[DFT-HSE06] α-germanium, v(Ge)–v(Ge) pair, net spin moment: 1 μB for charge -1, 2 μB for charge -2 (remark: the spin is unsure; a lower electronic state was found; less sure for a partly filled level; depends on the cell's size): mass-weighted displacement ΔQ between the charge states (-1/-2) = 1.26 amu^½ Å, largest displacement of an atom between the charge states (-1/-2) = 0.05 Å
[harmonic transition-state theory on RPBE//rev-vdW-DF2] reaction Si2Cl6* → 2 SiCl3* on Si-terminated CoSi2(111) precovered with 2.7 Me-amd per nm², 1.49 nm² cell, Me-amd: N,N'-dimethylacetamidinate (remark: the layer has a lower arrangement that the search missed; the barrier may be too low, as DFT didn't follow the whole path; may be too fast, as any rise to the separated fragments isn't counted): log10 of the reaction probability per collision from the gas (300 °C, if the layer doesn't block it) = -17.5
[DFT-PBEsol] anatase TiO2 with 1 Bi for Ti and 1 F for O in 16 formula units, lowest arrangement found, stress-free, space group Pm (remark: not checked against measurements; functionals give different space groups): lowest zone-center optical phonon (48-atom cell, no LO-TO splitting) = 55 cm-1, highest zone-center optical phonon (48-atom cell, no LO-TO splitting) = 862 cm-1
[r²SCAN+rVV10] a single Fe adatom at a B step (with a triangular microfacet) of Ag(111): energy at the step's foot relative to the terrace = -0.694 eV
[PBEsol ΔSCF on r²SCAN+rVV10 geometries] Ru(0001), with a quarter layer of O in hcp hollows (2×2), surface Ru atom (bonded to O and 9 Ru, and to N of the adsorbate; 1.1 Å below the adsorbate-free surface's top heavy atom; one of 2 alike) beside intact adsorbed NH, coverage 0.99 per nm²: core-level Ru 3d5/2 binding energy (from the Fermi level, calibrated to one measured line) = 280.26 eV, core-level Ru 3d5/2 binding-energy shift (relative to the substrate's own line) = 0.27 eV
[harmonic transition-state theory on rev-vdW-DF2] the reaction Al(N(CH3)2)3* + Ni(tmeda)Cl2* → Al(N(CH3)2)3Cl* + Ni(tmeda)Cl* on Al-terminated NiAl(100), tmeda: tetramethylethylenediamine (remark: this method missed its lab check on barriers; a much lower path may exist): log10 of the forward rate constant in s⁻¹ (200 °C, per site at unit coverages) = -9.5, log10 of the forward rate constant in s⁻¹ (300 °C, per site at unit coverages) = -5.3, log10 of the forward rate constant in s⁻¹ (400 °C, per site at unit coverages) = -2.4, log10 of the backward rate constant in s⁻¹ (300 °C, per site at unit coverages) = -3.7
[optB88-vdW//rev-vdW-DF2] cyclo[CH(SiI)CHCHCHCH](ads) → Cp(ads) + SiI(ads) on tetragonal MoSi2(110) with Mo/Si termination (remark: the same calculation in rev-vdW-DF2 missed its lab check; the saddle has no imaginary mode on a rigid slab; the barrier may be too low, as DFT didn't follow the whole path; a much lower path may exist): activation barrier from the adsorbed reactant = 1.13 eV
[DFT-r2SCAN] a-InZnO (In:Zn = 1:2), O atom (bonded to 2 In and 2 Zn; 2.08 Å from the defect) at an O vacancy holding two H (charge +2; as one H on metal and a hydroxyl; the missing O was bonded to 2 In and 2 Zn; nearest metals In at 2.1 Å, Zn at 2.1 Å, Zn at 2.4 Å, In at 2.8 Å and Zn at 3.0 Å) (remark: such values missed their lab check; a learned potential made the glass): quadrupole coupling C_Q of ¹⁷O = 3.27 MHz, field-gradient asymmetry η = 0.32
[G0W0@ωB97X-D3(BJ)//ωB97X-D3(BJ)] gaseous GeMe2(tBu), name: (tert-butyl)dimethylgermanium (remark: not checked against measurements): binding energy of occupied level 13 (counted from the highest, with levels of like energy grouped) = 16.2 eV, binding energy of occupied level 14 (counted from the highest, with levels of like energy grouped) = 18.3 eV, binding energy of occupied level 15 (counted from the highest, with levels of like energy grouped) = 22.1 eV, binding energy of occupied level 16 (counted from the highest, with levels of like energy grouped) = 22.5 eV, binding energy of occupied level 17 (counted from the highest, with levels of like energy grouped) = 25.2 eV
[rev-vdW-DF2//r²SCAN+rVV10] low-cristobalite SiO2(101) carrying 4.9 single (Q³) SiOH groups per 100 Å², reaction Mg-O-H* + ZnEt2 → Mg-O-ZnEt* + C2H6 (next cycle's ligand exchange; following O-H* + MgCp2 → O-Mg(C5H5)* + CpH and then O-Mg(C5H5)* + H2O → O-Mg(OH)* + CpH; the grafted Mg is bonded to two O and one OH of the surface), periodic cell with a 1.63 nm² cross section (remark: r2SCAN+rVV10 missed its lab check on barriers; other bonds change too; the starting surface has a lower form): activation barrier (from the adsorbed state) = 0.21 eV, transition-state energy (relative to the separated reactants) = -0.62 eV, reverse barrier (from the adsorbed products) = 1.55 eV, overall barrier (largest rise from any state to a later one, desorption included) = 0.21 eV
[r²SCAN ΔSCF] a-InZnO (In:Zn = 1:1), Zn atom (neighbours O at 1.97, 2.04 and 2.04 Å; H at 1.58 Å; nearest metal Zn at 2.76 Å; 1.58 Å from the defect) at an O vacancy holding one H (charge -1; as H on metal; the missing O was bonded to 1 In and 2 Zn; nearest metals Zn at 1.8 Å, In at 2.4 Å, Zn at 2.4 Å, In at 3.4 Å and Zn at 3.7 Å) (remark: not checked against measurements; a learned potential made the glass; it may ionize in a larger cell; metals trap two of the electrons, and in HSE06 such forms are almost never as stable as charge +1; without the cell's charged background, about 0.2 eV higher per unit of positive charge): core-level Zn 2p binding-energy shift (relative to its element's mean in the defect-free film) = 0.22 eV
[rev-vdW-DF2] reaction Al(acac)Cl* → AlCl* + acac* on Al/Cu-terminated θ-CuAl2(101), acac: acetylacetonate (remark: this method missed its lab check; DFT didn't follow the whole path): activation barrier from the adsorbed reactant = 1.17 eV
[r²SCAN ΔSCF] tetragonal tin monoxide, K(Sn) defect, charge -1, atom: O with 3 Sn at 2.13 to 2.15 Å and 1 K at 2.61 Å, 2.6 Å from the defect (remark: such values missed their lab check): core-level O 1s binding-energy shift (relative to the perfect crystal) = -0.54 eV, initial-state part of the O 1s shift (relative to the perfect crystal) = -0.71 eV, final-state (screening) part of the O 1s shift (relative to the perfect crystal) = 0.17 eV
[DFT-r2SCAN] amorphous Ga-Zn oxide (Ga:Zn = 5:1), O atom (bonded to 2 Ga and 1 Zn at 1.81 to 1.97 Å), defect-free, quenched sample 8 (remark: such values missed their lab check; a learned potential made the glass): quadrupole coupling C_Q of ¹⁷O = 5.62 MHz, field-gradient asymmetry η = 0.47
[r²SCAN ΔSCF] amorphous In-Ga-Zn oxide (In:Ga:Zn = 10:1:1), O atom (neighbours In at 2.07 Å (which has 5 O), In at 2.18 Å (6 O), In at 2.18 Å (6 O); 1.93 Å from the defect) at an O vacancy (charge +2; the missing O was bonded to 4 In; nearest metals In at 2.1 Å, In at 2.2 Å, In at 2.5 Å, In at 2.7 Å and In at 3.0 Å) (remark: not checked against measurements; a learned potential made the glass; includes a lasting rearrangement of the glass; without the cell's charged background, about 0.2 eV higher per unit of positive charge): core-level O 1s binding-energy shift (relative to its element's mean in the defect-free film) = -0.50 eV
[DFT-HSE06] zinc-blende SiGe in F-43m, P on Ge's site next to P on Si's site, an ordered alloy, charge +1, spin 1/2, about C3v symmetry, nucleus: Si with 4 Ge at 2.40 Å, 7.95 Å from the atom with the most spin, mean of 3 alike (remark: the isotropic part lacks core polarization): isotropic ²⁹Si hyperfine coupling a = -18.2 MHz, axial ²⁹Si hyperfine coupling b (A∥ = a + 2b) = -1.37 MHz
[PBE0-D3(BJ)//ωB97X-D3(BJ)] gas-phase ligand exchange between Ti(CH3)F3 and Al(CH3)3 to form Ti(CH3)2F2 and Al(CH3)2F (remark: not checked against measurements): reaction enthalpy at 298 K = 9.5 kJ/mol
[r²SCAN-D4/SMD//B3LYP-D4] aqueous cleavage of the Ge-N bond of Ge(OH)3-NHGeH3 (a cluster model of germanium oxynitride) by water, in pure water, 3 extra waters treated explicitly, associative pathway other than the most favorable one found (remark: this method missed its lab check): Gibbs energy barrier at 25 °C (largest rise from the reactants or any minimum reached first) = 41.6 kJ/mol
[ωB97M-V/SMD//B3LYP-D4] Ti–O cleavage reaction Ti(OSiH3)2(OH)–OSiH3 + H2O2 in water (titanium silicate cluster model, O–O bond unbroken), 3 extra explicit H2O, [etchant] = 1 M, incoming ligand coordinates to the metal first (remark: this method missed its lab check; includes the metal's uptake of water; the metal may hold too few waters; forms with a further bridge, which can be much lower, were left out): Gibbs energy of the reactant complex relative to the separated reactants (25 °C) = 15.7 kJ/mol, Gibbs energy of the first transition state relative to the separated reactants (Ti-O forms, 25 °C) = 31.0 kJ/mol, Gibbs energy of the first intermediate relative to the separated reactants (with the bond whole and a new group other than water on the metal, 25 °C) = 26.6 kJ/mol, Gibbs energy of the second transition state relative to the separated reactants (3 H transfers, 25 °C) = 44.8 kJ/mol, Gibbs energy of the second intermediate relative to the separated reactants (with the bond whole and a new group other than water on the metal, 25 °C) = 0.0 kJ/mol, Gibbs energy of the third transition state relative to the separated reactants (2 H transfers, 25 °C) = 17.4 kJ/mol
[r²SCAN with a full core hole] a-GaZnO (Ga:Zn = 1:1), O atom (neighbours Ga at 1.83 Å (which has 4 O), Zn at 1.88 Å (3 O), Zn at 1.95 Å (4 O)), defect-free quenched configuration #3, spectral broadening 1 eV, measured ZnO peak used as the energy calibration standard (remark: not checked against measurements; a learned potential made the glass): peak cross-section of the O K-edge absorption (1st of 3 peaks) = 0.91 Mb, peak cross-section of the O K-edge absorption (2nd of 3 peaks) = 0.96 Mb, peak cross-section of the O K-edge absorption (3rd of 3 peaks) = 0.45 Mb
[r²SCAN+rVV10] wurtzite ZnO with Cd on 25% of the cation sites, (0001) film at -3% biaxial strain, one quasi-random Zn36Cd12O48 cell, single domain (remark: not checked against measurements): piezoelectric constant e33 = 1.08 C/m², piezoelectric constant e31 = -0.86 C/m², piezoelectric constant e15 = -0.69 C/m², piezoelectric constant e31,f of a clamped film = -1.41 C/m²
[r²SCAN+rVV10] w-Al0.67Sc0.33N(0001) capacitor (Pt(111) electrodes, shorted, V = 0), 8 cation planes thick, ordered alloy with zigzag chains of the rarer cation, fcc Pt strained to fit the film, abrupt single-domain model, with Nb in place of the metal of the electrode's first plane at its top interface, polarized toward the top interface, planes counted from the interface that the polarization points away from (remark: not checked against measurements; an electrode reconstructed): out-of-plane polar cation-anion offset in cation plane 1 = 0.43 Å, out-of-plane polar cation-anion offset in cation plane 2 = 0.50 Å, out-of-plane polar cation-anion offset in cation plane 3 = 0.50 Å, out-of-plane polar cation-anion offset in cation plane 4 = 0.50 Å, out-of-plane polar cation-anion offset in cation plane 5 = 0.50 Å, out-of-plane polar cation-anion offset in cation plane 6 = 0.50 Å
[ωB97M-V//r²SCAN+rVV10] SnF4(001), reaction Sn(HCOO)2* + F* + HCOOH(g) → Sn(HCOO)3* + HF(g) at a top Sn atom (originally bonded to 6 F), 1.65 nm² cell (remark: not checked against measurements): reaction energy of the ligand's uptake = 0.03 eV
[r²SCAN with HSE06 band edges] rhombohedral lithium niobate in R3c, Mn(Li) defect (remark: less sure for a partly filled d or f shell; the host's gap is unsure; this method missed its lab check): transition level above valence band (+3/+2) = 2.73 eV, transition level below conduction band (+3/+2) = 2.31 eV, transition level above valence band (+2/+1) = 2.97 eV, transition level below conduction band (+2/+1) = 2.06 eV, transition level above valence band (+1/0) = 4.71 eV, transition level below conduction band (+1/0) = 0.32 eV
[DFT-r2SCAN] indium phosphide (InP) in F-43m, Be_In substitutional defect in the In core of a pure-edge Lomer dislocation, Burgers vector 1/2⟨110⟩, line along ⟨110⟩, glide plane (001), core structure: 5/7 ring, one defect per 16.7 Å of line (remark: the crystal between the cell's cores is strongly sheared): distance from Be to its nearest atom (at the core, charge +1) = 2.10 Å, Löwdin charge of Be (at the core, charge +1) = 1.36 e, distance of its best site from the core's centre (charge +1) = 3.1 Å, excess Voronoi volume of its best site in the clean core (charge +1) = 5.7 %
[RPBE on PBEsol geometries] platinum (Pt) in Fm-3m, Pt-site Sn impurity at the 60° dislocation (b = 1/2⟨110⟩), dislocation with b = 1/2⟨110⟩ lying along ⟨110⟩ in the (111) slip plane, defect–image distance 8.3 Å along the line (remark: the same calculation in r2SCAN missed its lab check in other metals): binding energy to the dislocation (positive if they attract) = 0.47 eV
[DFT-PBEsol] α-In2Se3-type monolayer of Ga2SeTe2 (Te-Ga-Se-Ga-Te from the bottom), in a form with both metals fourfold, on the polar form's lattice (remark: not checked against measurements; the gap closes away from the polar form, so it's sensitive to the k-mesh): energy relative to the polar form = -22.47 meV per 5-atom cell
[DFT-r2SCAN] 4H-silicon carbide, C(i)–P(C) pair, h configuration on the C sublattice, M(q = +1) = 0 μ_B, M(q = 0) = 1 μ_B (remark: may be a broken-symmetry spin state; it has rearranged away from the named sites): mass-weighted displacement ΔQ between the charge states (+1/0) = 4.37 amu^½ Å, largest displacement of an atom between the charge states (+1/0) = 0.52 Å
[DFT-r2SCAN] initially bare Si(100), with buckled dimers (p(2×2)), after adding 10.2 Cl per nm², one impact of a neutral 15 eV Ar atom, incident along the normal, aimed at a point 0.1 Å from the middle of the widest gap between the top atoms, on a line that passes 0.29 Å from Cl 1.1 Å below the top and 0.60 Å from Si 3.0 Å below the top, slab at 0 K (remark: not checked against measurements; one trajectory, not a mean): lasting energy change (of the relaxed slab and whatever left it, at rest, over the untouched slab and the free projectile) = 2.65 eV
[HSE06 on r²SCAN geometries] amorphous oxide with a metal composition of In:Ga:Zn = 4:1:1, O atom (bonded to 2 In and 1 Ga; 2.77 Å from the defect) at an O vacancy holding one H (charge +1; as H on metal; the missing O was bonded to 4 In; nearest metals In at 2.1 Å, In at 2.3 Å, In at 2.5 Å, In at 2.6 Å and Ga at 3.3 Å) (remark: such values missed their lab check; a learned potential made the glass): quadrupole coupling C_Q of ¹⁷O = 5.97 MHz
[HSE06 on r²SCAN geometries] amorphous InGaZnO4 of low density (4.75 g/cm³), Zn atom (bonded to 4 O; 3.68 Å from the defect) at an O vacancy (charge +2; the missing O was bonded to 2 Ga and 2 Zn; nearest metals Ga at 1.7 Å, Zn at 2.1 Å, Ga at 2.5 Å, Zn at 2.7 Å and Ga at 3.1 Å) (remark: such values missed their lab check; a learned potential made the glass; includes a lasting rearrangement of the glass; the sign means little, as η is near 1): quadrupole coupling C_Q of ⁶⁷Zn = 15.9 MHz
[PBEsol ΔSCF on HSE06 geometries] bilayer of a-HfO2 on top of a-SiO2, Hf atom (bonded to 6 O at 1.94 to 2.23 Å; 4.2 Å from the defect's centre; 1.1 Å into the amorphous HfO2 from the interface) at interstitial O (charge -2; 1.4 Å into the amorphous SiO2 from the interface) in a stack (remark: atoms' shifts narrowly missed their lab check; one small model of the interface; includes a wider rearrangement of the stack; a lower structure may be missing; the frozen core made Hf's shifts 21% too large in test molecules): core-level Hf 4f binding-energy shift (relative to the mean line inside the amorphous HfO2 without the defect) = -0.52 eV, initial-state part of the Hf 4f shift (relative to the mean line inside the amorphous HfO2 without the defect) = -0.71 eV, final-state (screening) part of the Hf 4f shift (relative to the mean line inside the amorphous HfO2 without the defect) = 0.19 eV